First-principles data

| Crystal | Symmetry | Theory | Result |
|---|---|---|---|
| orthorhombic Ba4P2O | Cmce | HSE06 hybrid DFT | calculated E_g (direct) 1.62 eV |
| orthorhombic RbCuCl3 | Pnma | r2SCAN meta-GGA | formation energy -1.35 eV/atom |